Computed values

## trigonal AlAs₂In₃Sb₂ in P3m1
DFT (PBEsol) results
lowest optical phonon frequency at Γ (imaginary shown as negative): 25.94 1/cm

## rhombohedral C₂Cr₂Nb in R3̄m, uniaxially strained by +1.5% along [11̄00], zero transverse strain
r2SCAN meta-GGA results
lowest optical phonon frequency at Γ (imaginary shown as negative): 130.1 1/cm

## orthorhombic OSn in Pmn2₁
rev-vdW-DF2 results
lowest optical phonon frequency at Γ (imaginary shown as negative): 95.38 1/cm
orientation-averaged phonon thermal conductivity at room temperature: 10.21 W m-1 K-1
mean κ_lat of the monoisotopic crystal at room temperature: 10.44 W m-1 K-1

## ZrAl3-type Pd3In in I4/mmm, -1% biaxial strain in the (100) plane
DFT (PBEsol) results
lowest optical phonon frequency at Γ (imaginary shown as negative): 104.0 1/cm